ordered Al₁.₅In₀.₅O₃ (space group Cm, #8) was studied in mBJ (remark: doubtful), where its hole eff. mass (directional harmonic avg.) equals 3.687 m₀.

Within WC, CdBeHg₂Te₄ (space group I4̄2m, #121) is found to have a hole eff. mass (directional harmonic avg.) of 0.082 m₀.

BiAsSe₃ (space group R3m, #160) was studied in LDA, where its hole eff. mass (directional harmonic avg.) equals 0.288 m₀.

MgZnS2 (space group Cm) was studied in HSE06, where its hole eff. mass (directional harmonic avg.) equals 0.535 m₀.

Within r2SCAN, CsKO (space group C2/m, #12) (remark: doubtful: it relaxed to a cell whose proportions differ from the given one's by over 8%) is found to have a hole eff. mass (directional harmonic avg.) of 4.283 m₀, a Hill-averaged shear modulus G_H of 4.49 GPa, a VRH-averaged elastic modulus E of 11.37 GPa, a Poisson's ratio from the Hill-averaged bulk and shear moduli of 0.268 and a longitudinal wave velocity of the polycrystalline aggregate of 2.021 km s⁻¹.

Within HLE16, silver tricyanomethanide (AgC₄N₃) (space group Ima2, #46) (remark: doubtful) is found to have a hole eff. mass (directional harmonic avg.) of 3.247 m₀.

SrCaWO₅ (space group P1, #1) was studied in mBEEF (remark: doubtful), where its hole eff. mass (directional harmonic avg.) equals 3.086 m₀.

Within rVV10, a sheet of germanium(II) oxide (GeO) (space group Pca2₁, #29) (1 layer) is found to have a hole eff. mass (directional harmonic avg.) of 4.802 m₀.

RbKSr₂Bi₂ (space group P4mm, #99) was studied in PBEsol (remark: doubtful), where its hole eff. mass (directional harmonic avg.) equals 0.765 m₀.

CsKPdH4 (space group I-4m2) was studied in HSE06 (remark: doubtful), where its hole eff. mass (directional harmonic avg.) equals 8.289 m₀.

Within PBEsol, SrCdH₄F₈ (space group F222, #22) (remark: doubtful) is found to have a hole eff. mass (directional harmonic avg.) of 9.278 m₀.

Within TASK, ZnCd₃SSe₂Te (space group Amm2, #38) is found to have a hole eff. mass (directional harmonic avg.) of 0.342 m₀.

A sheet of C3NH5Br (space group P-1) (1 layer) was studied in HSE06+D3 (remark: doubtful: two programs disagree under rVV10), where its hole eff. mass (directional harmonic avg.) equals 2.990 m₀.

Within r²SCAN+D4, gallium monochloride (GaCl) (space group C2/m, #12) is found to have a hole eff. mass (directional harmonic avg.) of 0.161 m₀.

Within mTASK, HfSSe (space group C2/m, #12) is found to have a hole eff. mass (directional harmonic avg.) of 0.345 m₀.

ordered Bi₂S₀.₅Se₂.₅ (space group Cm, #8) was studied in r²SCAN+D3(BJ), where its hole eff. mass (directional harmonic avg.) equals 0.334 m₀.